- Mn2Y2Si2C (space group No. 12): r²SCAN elastic constant C44 99.2 GPa, elastic constant C55 77.9 GPa, elastic constant C66 73.3 GPa, elastic constant C15 13.8 GPa, elastic constant C25 3.4 GPa, elastic constant C35 -16.0 GPa
- Co2Fe2YB (space group No. 35): r²SCAN average Bader volume of Y 14.2 Å³, average Bader volume of Fe 13.5 Å³, average Bader volume of Co 13.3 Å³, average Bader volume of B 9.2 Å³
- Cu2LaBaSb2 (space group No. 164): r²SCAN+rVV10 absolute value of eQV_zz/h at the lanthanum nucleus 2.22 MHz, highest zero-field quadrupole resonance frequency of the La nuclei 0.475 MHz, principal component of the electric field gradient at the copper site 5.26 ×10²¹ V/m², EFG asymmetry (Cu) 0.00, absolute value of eQV_zz/h at the copper nucleus 28.0 MHz, highest zero-field quadrupole resonance frequency of the Cu nuclei 14.0 MHz
- UCaLiN3 (space group No. 11): r²SCAN with spin–orbit coupling VB spin splitting 0.00 meV, spin-splitting parameter α of the valence band 0.00 eV Å, CB spin splitting 0.00 meV, linear spin-splitting coefficient of the conduction band 0.00 eV Å
- ZrU2Rb3Se6 (space group No. 12): r²SCAN+rVV10 calculated band gap 0.00 eV
- ZnTi3 (space group No. 223): r²SCAN d ln μ/d ln V of the magnetic moment μ 4.73, bulk modulus under hydrostatic loading 114 GPa
- YbCsP2O7 (space group No. 14): r²SCAN electron DOS effective mass 12 mₑ, conduction-band effective DOS at 300 K 1e+21 cm⁻³, energy of the next same-spin conduction band above the lowest conduction band 0.00 eV, ΔE from CBM to opposite-spin CBM 4.57 eV, effective hole mass 38 mₑ, m*_DOS,h 12 mₑ
- Co2AgKCl6 (space group No. 15): r²SCAN+U+rVV10 electron DOS effective mass 14 mₑ, conduction-band effective DOS at 300 K 1.3e+21 cm⁻³, energy of the next same-spin conduction band above the lowest conduction band 0.00 eV, effective hole mass 6.5 mₑ, m*_DOS,h 6.8 mₑ, effective valence band density of states (300 K) 4.5e+20 cm⁻³
- LiCa2ScTe4 (space group P2/m): r²SCAN+rVV10 b-axis electron effective mass 0.29 mₑ, conduction-band effective mass along the [101] axis 0.39 mₑ, conduction-band effective mass along the [10−1] axis 7.7 mₑ
- ZnCu2Ta (space group No. 123): r²SCAN reflectance dip wavelength 490 nm, R_min at the reflectivity dip 34 %
- CsPbMgCl6 (space group P312): r²SCAN+rVV10 energy separation to the next valence band of the same spin 1.17 eV
- Er2Mg2Ru (space group I4/mmm): r²SCAN principal component of the electric field gradient at the magnesium site 0.03 ×10²¹ V/m², principal component of the electric field gradient at the ruthenium site 5.83 ×10²¹ V/m², EFG asymmetry (Ru) 0.00, absolute value of eQV_zz/h at the ruthenium nucleus 64.9 MHz, highest zero-field quadrupole resonance frequency of the Ru nuclei 19.5 MHz